Heusler TiAlRu2 in Fm-3m by PET-MAD-S 1.6 (machine-learned potential) -> polycrystalline longitudinal sound velocity 6.222 km s⁻¹, polycrystalline shear wave velocity 3.429 km s⁻¹, Debye temperature from elastic constants 473.6 K
Ba2AlNbO6 in P4/mmm, on the lattice of Ba2FeNbO6 by PET-OMat-S (machine-learned potential) -> bulk modulus B 117 GPa